First-principles data

Zr2CrSi6 in C222 | PET-OMat-S (machine-learned potential) | lowest optical phonon at the zone centre (negative if imaginary): 116.5 cm⁻¹
SnGeS2 in Pmn2_1, sheared by +3% between the [001] and [010] axes | rev-vdW-DF2 (remark: doubtful: the k-points may have missed a band edge, or a crossing of bands) | mean electron effective mass: 0.25 m_e
InBSb2 in P3m1 | PET-OMAD-S (machine-learned potential) | lowest optical phonon at the zone centre (negative if imaginary): 37.90 cm⁻¹
ZrTi4V2N7 in R3m | PET-OMat-S (machine-learned potential) | shear modulus (Hill average): 146.2 GPa | Young's modulus (Hill average): 372.1 GPa | elastic constant C11: 455.2 GPa | elastic constant C12: 167.8 GPa | elastic constant C13: 196.2 GPa | elastic constant C33: 421.6 GPa
CaLa2HfZn4 in R-3m, +2% uniaxial strain along [0001] | GGA-PBEsol | lattice constant a: 5.004 Å | lattice constant c: 25.28 Å | density: 6.888 g/cm³ | mean distance to the nearest neighbour: 2.988 Å | shortest distance from Ca to its first shell of neighbours: 3.177 Å | longest distance from Ca to its first shell of neighbours: 3.569 Å
CaAu2In in Fm-3m, lattice fixed to that of YAu2In | PW91 | density of states within about 0.2 eV of the Fermi level: 0.375 states/eV per atom | mean Fermi velocity: 9.602 10⁵ m/s
In4C2Ge in R3m | optB86b-vdW | density of states within about 0.2 eV of the Fermi level: 0.316 states/eV per atom
Ba2TiTe4 in I4/mmm | PET-OMAD-S (machine-learned potential) | volume: 34.7 Å³/atom
GaAl2PAs2 in P3m1, at 1 GPa | GGA-PBEsol | lowest optical phonon at the zone centre (negative if imaginary): 59.74 cm⁻¹ | mean electronic relative permittivity: 10.18
zinc-blende SnC in F-43m | GW (G0W0@PBE) | calculated band gap: 1.03 eV
B20 NiSi in P213, +3.6% uniaxial strain along [111] | MACE-MPA-0 (machine-learned potential) | energy relative to the unstrained cell: 7.478 meV/atom | uniaxial stress, positive in tension: 5.750 GPa
α-CsPbBr3, +1.5% (001) biaxial strain | AM05 (remark: doubtful) | energy relative to the unstrained cell: 3.020 meV/atom
Sn2GeTe3 in P-3m1, +2.4% uniaxial strain along [1-100] | DFT-LDA | energy relative to the unstrained cell: 1.460 meV/atom | uniaxial stress, positive in tension: 0.799 GPa
rock-salt AlN, -1.6% (111) biaxial strain | PBE+D4 | lowest optical phonon at the zone centre (negative if imaginary): 511.7 cm⁻¹
MoCu in P-6m2 | MACE-MPA-0 (machine-learned potential) | volume: 14.1 Å³/atom
Zn4GeSiO8 in I-4 | MACE-MPA-0+D3(BJ) (machine-learned potential) | elastic constant C44: 60.62 GPa | Poisson's ratio (Hill average): 0.360 | longitudinal speed of sound in a polycrystal: 6.022 km/s | transverse speed of sound in a polycrystal: 2.813 km/s | elastic Debye temperature: 412.0 K
Li2IrOsO6 in R-3, -2% biaxial strain in the (0001) plane | SevenNet-0 (machine-learned potential) | volume: 10.0 Å³/atom
InGa3Al2P6 in P-4m2, -1% biaxial strain in the (110) plane | PET-OMat-S (machine-learned potential) | energy relative to the unstrained cell: 1.623 meV/atom | mean in-plane stress, positive in tension: -1.222 GPa
BaCaTi2O6 in Amm2 | rigid-ion Morse (force field) (remark: doubtful) | volume: 12.1 Å³/atom
SnSi5 in Cmc2_1 | GGA-PBE | formation energy: 0.19 eV/atom
SnZnSe2 in P-6m2 | LAK (remark: doubtful: it includes the strain energy of another functional's geometry) | formation energy: -0.47 eV/atom
BaSr2Nb3O9 in P4/mmm, +1.6% (110) biaxial strain | PET-OMat-S (machine-learned potential) | volume: 14.1 Å³/atom
Cr3Fe3Bi2 in P-6m2 | MACE-MPA-0 (machine-learned potential) | shear modulus (Hill average): 19.19 GPa | Young's modulus (Hill average): 49.34 GPa | elastic constant C11: 43.45 GPa | elastic constant C12: 26.35 GPa | elastic constant C13: 28.49 GPa | elastic constant C33: 127.4 GPa
rutile-type CrO2, -2.4% (110) biaxial strain | GGA-PBE | density of states within about 0.2 eV of the Fermi level: 0.230 states/eV per atom | spin polarisation near the Fermi level: 100 % | largest spin moment on one atom: 2.237 μB
wurtzite MgSe, sheared by +1.8% between the [0001] and [11-20] axes | DFT-LDA | hole mass (harmonic mean over directions): 0.451 m_e
Na2H6SnSe6, sheet | HSE06@PBE | calculated smallest direct gap: 2.909 eV
Ag2Cu3NiSn2 in Pm, -3% strain applied along the [010] axis | PET-OMat-S (machine-learned potential) | energy relative to the unstrained cell: 3.459 meV/atom | uniaxial stress, positive in tension: -2.244 GPa
GeIn2S2Te2 in Imm2 | PET-MAD-S 1.6 (machine-learned potential) | volume: 26.2 Å³/atom
orthorhombic PbCl2 | GGA-PBE | mean electron effective mass: 1.09 m_e
NaNbN2 in R-3m, +3% (0001) biaxial strain | r2SCAN meta-GGA | strain normal to the (0001) plane: -1.145 %
MnCuAl2 in P4/mmm | DFT-LDA | density of states within about 0.2 eV of the Fermi level: 0.422 states/eV per atom | mean Fermi velocity: 4.348 10⁵ m/s | spin polarisation near the Fermi level: -11.29 % | largest spin moment on one atom: 2.219 μB
ZnSiS3, sheet | DFT-LDA | formation energy: -0.55 eV/atom